crystal; space group; case; functional; remark; ²⁷Al nuclear quadrupole coupling constant (NQCC) [MHz]; ∫(ρ↑ − ρ↓) dV over the atom's Voronoi cell [electrons]
sapphire (Al2O3); -; Na_Al defect, charge +1, spin 3/2, about C3 symmetry, nucleus: Al with 6 O at 1.81 to 2.03 Å, 1.88 Å from the atom with the most spin, mean of 3 alike; PBEsol on HSE06 geometries; the ground state is unsure; -5.57; -0.003
wurtzite AlN; P63mc; C on N's site next to Ti on Al's site, charge -1, spin 1/2, about Cs symmetry, nucleus: Al with 1 C at 1.89 Å and 3 N at 1.90 to 1.91 Å, 3.14 Å from the atom with the most spin, mean of 2 alike; PBEsol on HSE06 geometries; -; -6.99; 0.005